With WC, we obtain for Sr2TiSnO6 (space group P4/mmm) (at 4 GPa) a calculated band gap of 2.96 eV. With PET-OMAD-S (machine-learned potential), we obtain for a two-dimensional crystal of ordered WSe1.5S0.5 (-2% in-plane biaxial strain) an E_strain of 13.07 meV atom⁻¹ and an average in-plane stress σ_2D (+ tensile, − compressive) of -3.488 N/m.